First-principles data

Calculations on SnIn₂CuAu₄ in No. 25 with DFT-LDA yield a density of electronic states g(E) within roughly 0.2 eV on either side of the Fermi level of 0.344 states/eV per atom.
With DFT (r2SCAN), we obtain for BaSi in Cmcm a density of electronic states g(E) within roughly 0.2 eV on either side of the Fermi level of 0.254 states/eV per atom and an avg. Fermi velocity v_F of 3.223 10⁵ m/s.
With DFT (PBEsol), we obtain for Al₂SrGeO₆ in No. 123 (at a pressure of 2 GPa) a density of electronic states g(E) within roughly 0.2 eV on either side of the Fermi level of 0.677 states/eV per atom.
Calculations on Sn₈AuPd in No. 21 with vdW-DF-C09 (remark: doubtful) yield a density of electronic states g(E) within roughly 0.2 eV on either side of the Fermi level of 0.414 states/eV per atom.
Calculations on TaVO₄ in No. 65 with PW91 yield a density of electronic states g(E) within roughly 0.2 eV on either side of the Fermi level of 0.527 states/eV per atom, a spin polarization around the Fermi energy of 94.17 % and a maximum atom-resolved spin moment of 1.692 μB.
With revPBE, we obtain for Cu₃Ni₂ in No. 12 (+1% equibiaxial strain in (001)) (remark: doubtful) a density of electronic states g(E) within roughly 0.2 eV on either side of the Fermi level of 0.766 states/eV per atom.
Calculations on RhTi in No. 221 (lattice fixed to that of FeRh) with WC yield a density of electronic states g(E) within roughly 0.2 eV on either side of the Fermi level of 1.286 states/eV per atom and an avg. Fermi velocity v_F of 3.732 10⁵ m/s.
With DFT (r2SCAN), we obtain for body-centered cubic Mo a density of electronic states g(E) within roughly 0.2 eV on either side of the Fermi level of 0.575 states/eV per atom and an avg. Fermi velocity v_F of 8.242 10⁵ m/s.
With BLYP, we obtain for FeCo3 in Cmmm (+1.5% uniaxial strain along [001]) a density of electronic states g(E) within roughly 0.2 eV on either side of the Fermi level of 1.088 states/eV per atom, an avg. Fermi velocity v_F of 2.898 10⁵ m/s, a spin polarization around the Fermi energy of -72.26 %, a maximum atom-resolved spin moment of 2.569 μB, a strain energy E_s of 1.348 meV/atom and a uniaxial stress (tension positive) of 2.322 GPa.
Calculations on PtSeTe in No. 156 with LDA (VWN) yield a density of electronic states g(E) within roughly 0.2 eV on either side of the Fermi level of 0.337 states/eV per atom and an avg. Fermi velocity v_F of 5.434 10⁵ m/s.
Calculations on MnRbTe₂ in No. 119 (+3% equibiaxial strain in (100)) with SCAN yield a density of electronic states g(E) within roughly 0.2 eV on either side of the Fermi level of 0.397 states/eV per atom, an avg. Fermi velocity v_F of 3.947 10⁵ m/s, a spin polarization around the Fermi energy of 99.97 % and a maximum atom-resolved spin moment of 4.180 μB.
Calculations on Ti in Fm-3m with DFT (PBEsol) yield a density of electronic states g(E) within roughly 0.2 eV on either side of the Fermi level of 1.641 states/eV per atom, an avg. Fermi velocity v_F of 3.581 10⁵ m/s and a total energy relative to the hexagonal close-packed (A3) phase of 56.97 meV/atom.